Simulation summary

C$_{12}$H$_{24}$Br$_{2}$CaN$_{6}$O$_{7}$ in No. 5 by r2SCAN+rVV10 (remark: without LO-TO splitting) → highest Γ-point phonon frequency 3680 1/cm
wurtzite BeO by DFT-r2SCAN (remark: without LO-TO splitting) → highest Γ-point phonon frequency 897 1/cm [expt.: highest zone-centre phonon 1097 cm⁻¹ (bromellite, Raman)]
KMgMnCl$_{6}$ in No. 15 by r2SCAN+U+rVV10 (remark: without LO-TO splitting) → highest Γ-point phonon frequency 375 1/cm
SmPd2Al3 in No. 191 by DFT-r2SCAN (remark: without LO-TO splitting) → highest Γ-point phonon frequency 436 1/cm
Sr$_{11}$Ir$_{4}$O$_{24}$ in No. 88 by DFT-r2SCAN (remark: without LO-TO splitting) → highest Γ-point phonon frequency 740 1/cm
L12 HfAl$_{3}$ in No. 221 by DFT-r2SCAN (remark: without LO-TO splitting) → highest Γ-point phonon frequency 327 1/cm
Mn$_{2}$ScInO$_{6}$ in No. 146 by r2SCAN+U (remark: without LO-TO splitting) → highest Γ-point phonon frequency 603 1/cm
PdTeI$_{2}$ in No. 2 by r2SCAN+rVV10 (remark: without LO-TO splitting) → highest Γ-point phonon frequency 205 1/cm
BiPdSbO6 in P-31c by DFT-r2SCAN (remark: without LO-TO splitting) → highest Γ-point phonon frequency 661 1/cm
Cd4Al6O12S in I-43m by DFT-r2SCAN (remark: without LO-TO splitting) → highest Γ-point phonon frequency 865 1/cm
double perovskite Nd$_{2}$MgTiO$_{6}$ by DFT-r2SCAN (remark: without LO-TO splitting) → highest Γ-point phonon frequency 706 1/cm
Mg2InNbN4 in Pmn21 by DFT-r2SCAN (remark: without LO-TO splitting) → highest Γ-point phonon frequency 803 1/cm